Within a mean-field microkinetic model on RPBE//rev-vdW-DF2 (worse than guessing on published processes), the Ru(C₆H₆)(TMM)/NH₃ process for thermal ALD of Ru on Ru(0001) (doses: 10 Pa for 2 s then 100 Pa for 10 s, with 5 s purges, tmm: trimethylenemethane) (remark: this model missed its lab check; the model has no sink for the precursor's carbon, so any that stays limits growth; no growth of Ru, with solid C favoured; that may be false, as this functional puts deposition too far uphill) is found to have a net areal density of Ru atoms added per cycle at 400 °C of 0.00 atoms/nm².